## tungsten (110) surface with a half-monolayer (2×1) oxygen overlayer in threefold hollow sites, after adsorption of 14.2 chlorine atoms per square nanometer, surface unit cell of 1.13 nm²
r2SCAN+rVV10 results
remark: a rebuilt layer, which a real surface needn't reach; from a provisional projection
mean back-bond ICOHP before the modification step for surface tungsten that takes up 1 added Cl (only bonds to oxygen and tungsten that remain intact): -2.64 eV
ICOHP_avg of unbroken back bonds to O and W (modified surface, surface W bonded to 1 added Cl): -2.53 eV